Calculated properties

| Crystal | Space group | Functional | Band gap Eg including spin-orbit coupling (r2SCAN) [eV] |
|---|---|---|---|
| Br6Na2RbSb | R3, No. 146 | r²SCAN with spin–orbit coupling | 3.17 |
| spinel-type Al2HgSe4 | - | r²SCAN with spin–orbit coupling | 0.83 |
| GeO5Pb3 | P21, No. 4 | r²SCAN with spin–orbit coupling | 2.59 |
| C20H36N4O4P2S4 | P-1, No. 2 | r²SCAN with spin–orbit coupling | 2.75 |